Simulation summary

According to PBE+D3, Mg8Si3Ge (space group Pm-3m) (remark: doubtful: the gap is so narrow that the bands may be crossed or inverted) has a calculated E_gap of 0.08 eV.
At the HSE06@PBE level, a sheet of Sn2S3Se (space group C2/m) (1 layer) shows a calculated E_gap of 1.87 eV.
According to HSE06, ordered Ta0.5Nb0.5N (space group Pc) has a calculated E_gap of 0.95 eV.
According to HSE06@PBE, an isolated sheet of ordered W0.5Mo0.5Te2 (space group C2/m) (1 layer) has a calculated E_gap of 1.62 eV.
According to PBE, the (101) surface of Cu2TlSe2 (space group I4/mmm) (7.3 Å film) has a calculated E_gap of 0.00 eV.
According to HSE06@PBE, HYO2 (space group Pmn2_1) has a calculated E_gap of 6.41 eV.
According to GW (G0W0 from PBE), InAlO3 (space group R32) has a calculated E_gap of 4.26 eV.
At the PBEsol level, the (100) surface of ordered Ta0.5Nb0.5C (space group C2/m) (11.1 Å film) shows a calculated E_gap of 0.00 eV.
At the HSE06@PBE level, the (001) surface of thenardite (sodium sulphate) (15.4 Å film) shows a calculated E_gap of 6.66 eV.
At the LDA level, the (11-20) surface of LiAlPI (space group R3m) (6.3 Å film) (remark: doubtful: the cells may differ in a second way, such as a distortion that only some of them made, so their differences needn't come from the stated change) shows a calculated E_gap of 1.36 eV.
According to HSE06@PBE, the (010) surface of Ga2AlPAs2 (space group Imm2) (4.0 Å film) has a calculated E_gap of 2.50 eV.
According to LDA, germanium-III has a calculated E_gap of 0.43 eV.